Task: estimate the harmonic transition-state theory on rev-vdW-DF2 result for the reaction Rh(CH₂CHCH₂)₃* + O* → Rh(CH₂CHCH₂)₂* + CH₂CH(CH₂)O* on the Rh(100) surface (remark: this method missed its lab check on barriers; a bond is so stretched that an adsorbate may be little more than its pieces; the barrier may be far too high, as the path may not begin at the reactant's lowest pose; the path may not begin at the reactant's pose; DFT didn't follow the whole path).
Answer: log10 of the forward rate constant in s⁻¹ (200 °C, per site at unit coverages) 0.4, log10 of the forward rate constant in s⁻¹ (300 °C, per site at unit coverages) 2.4 and log10 of the forward rate constant in s⁻¹ (400 °C, per site at unit coverages) 3.9

Task: estimate the harmonic transition-state theory on r2SCAN+rVV10//rev-vdW-DF2 result for the dissociation step *(CH₃)₂NNH₂ → *N(CH₃)₂ + *NH₂ on I/Mo(110) with 5.3 I atoms per nm² already on the surface (1.12 nm² cell) (remark: the same calculation in rev-vdW-DF2 missed its lab check on clean surfaces' barriers; the barrier may be too high, as the path starts above the reactants' lowest state; the layer rearranges into a higher form than its reference, and a lower one may exist; may be too fast, as any rise to the separated fragments isn't counted).
Answer: log10 of the forward rate constant in s⁻¹ (200 °C) 3.3, log10 of the forward rate constant in s⁻¹ (300 °C) 4.9 and log10 of the forward rate constant in s⁻¹ (400 °C) 6.0

Task: estimate the harmonic transition-state theory on RPBE//rev-vdW-DF2 result for the reaction Ir(EtCp)* + O* → Ir* + cyclo[C(CH2CH3)(O)CHCHCHCH]* on Ir(100) (remark: only an estimate, as no saddle converged).
Answer: log10 of the forward rate constant in s⁻¹ (200 °C, per site at unit coverages) -20.7, log10 of the forward rate constant in s⁻¹ (300 °C, per site at unit coverages) -15.0, log10 of the forward rate constant in s⁻¹ (400 °C, per site at unit coverages) -10.9 and log10 of the backward rate constant in s⁻¹ (300 °C, per site at unit coverages) -2.6

Q: What does harmonic transition-state theory on RPBE//rev-vdW-DF2 give for the reaction Ru(cymene)(chd)* → Ru(cymene)* + chd* on Ru(10-15) (chd: 1,3-cyclohexadiene, cymene: p-cymene) (remark: an adsorbate's ring lies on the surface, and has nearly left its metal)?
A: The log10 of the forward rate constant in s⁻¹ (200 °C) is 10.9, the log10 of the forward rate constant in s⁻¹ (300 °C) is 11.4, the log10 of the forward rate constant in s⁻¹ (400 °C) is 11.7 and the log10 of the backward rate constant in s⁻¹ (300 °C, per site at unit coverages) is 2.7.

Q: What does harmonic transition-state theory on rev-vdW-DF2 give for the reaction Si2H6* + Br* → SiH3SiH2* + HBr* on Mo/Si-terminated tetragonal MoSi2(110) (remark: this method missed its lab check on barriers; an adsorbate has partly split)?
A: The log10 of the forward rate constant in s⁻¹ (200 °C, per site at unit coverages) is 1.9, the log10 of the forward rate constant in s⁻¹ (300 °C, per site at unit coverages) is 3.8, the log10 of the forward rate constant in s⁻¹ (400 °C, per site at unit coverages) is 5.2 and the log10 of the backward rate constant in s⁻¹ (300 °C, per site at unit coverages) is 11.5.

Q: What does harmonic transition-state theory on RPBE//rev-vdW-DF2 give for CHC_ads → C2_ads + H_ads on aluminum-terminated NiAl(100)?
A: The log10 of the forward rate constant in s⁻¹ (200 °C) is 0.9, the log10 of the forward rate constant in s⁻¹ (300 °C) is 3.1, the log10 of the forward rate constant in s⁻¹ (400 °C) is 4.6 and the log10 of the backward rate constant in s⁻¹ (300 °C, per site at unit coverages) is 4.7.

Q: What does harmonic transition-state theory on RPBE//rev-vdW-DF2 give for Cl transfer from adsorbed SiClCH₃ to the Ni/Si-terminated NiSi(010) surface (unit cell with b < a < c) to give SiCH₃* and Cl* (remark: the surface itself rearranges; the barrier may be too low, as DFT didn't follow the whole path)?
A: The log10 of the forward rate constant in s⁻¹ (200 °C) is 7.8, the log10 of the forward rate constant in s⁻¹ (300 °C) is 8.7, the log10 of the forward rate constant in s⁻¹ (400 °C) is 9.3 and the log10 of the backward rate constant in s⁻¹ (300 °C, per site at unit coverages) is 5.2.

Q: What does harmonic transition-state theory on RPBE//rev-vdW-DF2 give for the reaction SiH2Cl2* → SiHCl2* + H* on Si-terminated PtSi(011) (axes b < a < c) precovered with 4.4 PF3 per nm² (1.58 nm² cell) (remark: the layer has a lower arrangement that the search missed; the barrier may be too high, as the path starts above the reactants' lowest state; the layer rearranges into a higher form than its reference, and a lower one may exist; the search may have missed a lower arrangement of the layer)?
A: The log10 of the forward rate constant in s⁻¹ (200 °C) is -8.6, the log10 of the forward rate constant in s⁻¹ (300 °C) is -5.1, the log10 of the forward rate constant in s⁻¹ (400 °C) is -2.6 and the log10 of the reaction probability per collision from the gas (300 °C, if the layer doesn't block it) is -22.0.

Task: estimate the harmonic transition-state theory on r2SCAN+rVV10//rev-vdW-DF2 result for HCHO* → HCO* + H* on Al/Cu-terminated η2-CuAl(001) (axes b < c < a) (remark: the same calculation in rev-vdW-DF2 missed its lab check on barriers).
Answer: log10 of the forward rate constant in s⁻¹ (200 °C) 4.9, log10 of the forward rate constant in s⁻¹ (300 °C) 6.3, log10 of the forward rate constant in s⁻¹ (400 °C) 7.3, log10 of the backward rate constant in s⁻¹ (300 °C, per site at unit coverages) 11.4 and log10 of the reaction probability per collision from the gas (300 °C) 0.0

Q: What does harmonic transition-state theory on rev-vdW-DF2 give for the reaction Co(CH3C(O)CC(CH3)O)(acac)2* → Co(acac)2* + CH3C(O)CC(CH3)O* on Co/Si-terminated CoSi2(110) (acac: acetylacetonate) (remark: this method missed its lab check on barriers; the barrier may be too low, as DFT didn't follow the whole path; the saddle is mainly another motion than the bond's breaking)?
A: The log10 of the forward rate constant in s⁻¹ (200 °C) is 10.9, the log10 of the forward rate constant in s⁻¹ (300 °C) is 11.2 and the log10 of the forward rate constant in s⁻¹ (400 °C) is 11.4.

Q: What does harmonic transition-state theory on rev-vdW-DF2 give for the dissociation of adsorbed Al(CH₃)₂Cl into adsorbed Al(CH₃)Cl and CH₃ on the Al-terminated RuAl(100) surface precovered with 14.9 aluminum atoms per nm² (1.07 nm² cell) (remark: this method missed its lab check on clean surfaces' barriers; the barrier may be too high, as the path starts above the reactants' lowest state; the layer is metastable; no saddle was found on the path; may be too fast, as any rise to the separated fragments isn't counted)?
A: The log10 of the forward rate constant in s⁻¹ (200 °C) is 9.6, the log10 of the forward rate constant in s⁻¹ (300 °C) is 10.3, the log10 of the forward rate constant in s⁻¹ (400 °C) is 10.7 and the log10 of the reaction probability per collision from the gas (300 °C) is 0.0.